Calculated properties

Q: What does DFT (r2SCAN) give for LaIr2Ge2 [P4/nmm]?
A: The field gradient Vzz (La) is 4.06 ×10²¹ V/m², the field gradient's asymmetry (La) is 0.00, the quadrupole coupling size (La) is 20.2 MHz and the highest NQR line (La) is 4.33 MHz.

Q: What does r2SCAN+rVV10 give for K2TeBr4 [I4/mmm]?
A: The field gradient Vzz (K) is 0.22 ×10²¹ V/m², the field gradient's asymmetry (K) is 0.00, the quadrupole coupling size (K) is 0.314 MHz, the highest NQR line (K) is 0.157 MHz, the field gradient Vzz (Te) is -152 ×10²¹ V/m² and the field gradient's asymmetry (Te) is 0.00.

Q: What does DFT (r2SCAN) give for La3Ag2In4 [C2/m]?
A: The field gradient Vzz (Ag) is 14.9 ×10²¹ V/m² and the field gradient's asymmetry (Ag) is 0.09.

Task: estimate the DFT (r2SCAN) result for Pd2InSn [Pmmn].
Answer: field gradient Vzz (Pd) -9.82 ×10²¹ V/m², field gradient's asymmetry (Pd) 0.07, quadrupole coupling size (Pd) 157 MHz, highest NQR line (Pd) 47.0 MHz, field gradient Vzz (In) 7.26 ×10²¹ V/m² and field gradient's asymmetry (In) 0.15

Q: What does r2SCAN+rVV10 give for CrO3 [C2/c]?
A: The field gradient Vzz (Cr) is -2.97 ×10²¹ V/m², the field gradient's asymmetry (Cr) is 0.31, the quadrupole coupling size (Cr) is 10.8 MHz and the highest NQR line (Cr) is 5.48 MHz.

Q: What does DFT (r2SCAN) give for Ti3Mn2Si3 [Cmcm]?
A: The field gradient Vzz (Mn) is 0.43 ×10²¹ V/m², the field gradient's asymmetry (Mn) is 0.60, the quadrupole coupling size (Mn) is 3.46 MHz and the highest NQR line (Mn) is 0.977 MHz.

Task: estimate the DFT (r2SCAN) result for Sc4SiTe2Se [P2/m].
Answer: field gradient Vzz (Si) -0.39 ×10²¹ V/m², field gradient's asymmetry (Si) 0.74, field gradient Vzz (Se) -1.51 ×10²¹ V/m² and field gradient's asymmetry (Se) 0.69

Task: estimate the r2SCAN+U result for Zn2FeIrO6 [P21/c].
Answer: field gradient Vzz (Zn) -5.83 ×10²¹ V/m², field gradient's asymmetry (Zn) 0.19, quadrupole coupling size (Zn) 17.2 MHz, highest NQR line (Zn) 5.12 MHz, field gradient Vzz (Fe) 5.43 ×10²¹ V/m² and field gradient's asymmetry (Fe) 0.96